- a-InGaZnO4 model prepared by cooling at 3 K/ps, O atom (bonded to 2 Ga and 2 Zn; 2.49 Å from the defect) at an O vacancy holding one H (charge -1; as H on metal; the missing O was bonded to 2 Ga and 1 Zn; nearest metals Ga at 1.6 Å, Zn at 1.7 Å, Ga at 2.1 Å, Ga at 3.1 Å and Zn at 3.5 Å): LAK on r2SCAN geometries (remark: such values missed their lab check; a learned potential made the glass; it may ionize in a larger cell; metals trap two of the electrons, and in HSE06 such forms are almost never as stable as charge +1) ¹⁷O quadrupole coupling constant (C_Q) 3.58 MHz